Within r²SCAN+rVV10, CsB3Se5 [P212121] is found to have a density ρ of 3.93 g/cm3, an E_hull (compound itself excluded from the hull) of 32 meV per atom and an atomisation energy per atom of 4.15 eV/atom.
AlGeO3 [P63/mcm] was studied in HSE06, where its net spin moment equals 0.0 μB/atom.
Within r²SCAN+D3, the (10-10) surface of (SF3)(BF4) [P63mc] is found to have a surface energy γ of 0.1 J/m².
ScZrNi [Fmmm] was studied in r²SCAN, where its density ρ equals 5.86 g/cm3, its E_hull (compound itself excluded from the hull) equals 91 meV per atom, its atomisation energy per atom equals 5.06 eV/atom and its density of states at the Fermi level equals 1.06 per eV per atom.
Ti4SiN3 [P63/mmc] was studied in r²SCAN, where its ΔEf equals -1.6 eV/atom.
Rh2LaNaO6 [Pmn21] was studied in r²SCAN, where its shear modulus G equals 68 GPa and its elastic modulus (E) equals 181 GPa.
Within perturbation theory (r²SCAN), Ga2InOs [P-421m] (temperature: 300, bands: hse06, carriers: holes, doping: 19) is found to have an ε∞ used in AMSET of 16.0.
Sn2Sb2Se5 [P-3m1] was studied in r²SCAN+rVV10, where its net spin moment equals 0.0 μB/atom.
Within G₀W₀@PBEsol, Fe2CoNi [Fm-3m] is found to have a G0W0/PBEsol hot-electron lifetime at 2 eV of 2.0 fs, an electron λ_inel (2 eV, G₀W₀ on PBEsol) of 1.5 nm, an electron λ_inel (5 eV, G₀W₀ on PBEsol) of 1.1 nm, a PBEsol+G0W0 quasiparticle lifetime of holes 2 eV below the Fermi level of 3.1 fs, a hole λ_inel (2 eV, G₀W₀ on PBEsol) of 0.6 nm and a ratio of majority-spin to minority-spin electron inelastic mean free paths at 2 eV (G0W0 on PBEsol) of 19.6.
BiLa3O7 [Cmcm] was studied in r²SCAN, where its bulk modulus K equals 120 GPa.
Within HSE06, BeLa2GeO6 [C2] is found to have a calculated energy band gap of 5.5 eV.
zincblende Ge0.5Si0.5 [F-43m] was studied in r²SCAN's harmonic phonons, where its zero-point renormalization of the band gap at fixed lattice parameters (r2SCAN phonons) equals -54 meV and its ΔEg(300 K) at fixed lattice parameters with r2SCAN phonons equals -105 meV.